DFT results

## B2 HfCo (Pm-3m), (110) surface, 6.6 Å film
GGA-PBEsol results
mean distance to the nearest neighbour: 2.604 Å
distance between the film's outermost nuclei: 4.435 Å
shortest distance between two atoms: 2.506 Å

## (001) GeSiO4 surface (P2_1), film thickness 7.1 Å
PBE0@PBE results
calculated band gap: 5.37 eV